Computed values

- orthorhombic Ga3NAs2 [Imm2], (100)-oriented surface, 3.8 Å slab: LDA IP 5.54 eV
- rhombohedral YLaGeI2 [R3m], atomically thin sheet, layer count 3: PBE+D3(BJ) (remark: doubtful) IP 4.80 eV
- In2GaAlAs4 [R3m], neutral In-on-As antisite (next to 4 In), 32-atom cell, from the pure elements: PET-OMat-S (machine-learned potential) energy of formation 1.84 eV
- Pb4S3O, atomically thin sheet: PBEsol electron effective mass m* 1.27 mₑ